With harmonic transition-state theory on optB88-vdW//rev-vdW-DF2, we obtain for NH$_{3}$* → NH$_{2}$* + H* on Ru(0001) already carrying 9.8 × 10¹⁴ CO/cm² (cell cross-section 1.02 nm^2) (remark: the same calculation in rev-vdW-DF2 missed its lab check on clean surfaces' barriers; any barrier to entering the layer is left out) a log10 of the reactive sticking probability at 300 °C, assuming no blocking by the layer of -2.9.
With harmonic transition-state theory on rev-vdW-DF2, we obtain for HCOOH* → CHOH* + O* on Mo(110) already carrying 1.8 × 10¹⁴ CH$_{2}$CHCHCH$_{2}$/cm² (cell cross-section 1.12 nm^2) (remark: this method missed its lab check on clean surfaces' barriers; the layer has a lower arrangement that the search missed; the barrier may be too high, as the path starts above the reactants' lowest state; any barrier to entering the layer is left out) a log10 of the reactive sticking probability at 300 °C, assuming no blocking by the layer of 0.0.